Computed values

Crystal  Case  Method  Remark  Energy of the uncleaved crystal above the bulk monoclinic phase (space group P21/c) [meV per cation]
slab model of the orthorhombic Pca21 HfO₂ (101) surface (free-standing, 8 cation layers)  polar axis c, with 1 HF taken up on each face per 36 Å² cell  r2SCAN on r2SCAN+rVV10 geometries  not checked against measurements  61.7
vacuum-separated ZrO₂ (001) slab containing 2 cation planes and constructed from the tetragonal structure (space group P42/nmc)  indexed on a 3.6 × 3.6 × 5.2 Å cell, with 2 H2O taken up on each face per 26 Å² cell  PBEsol on r2SCAN+rVV10 geometries  not checked against measurements  78.7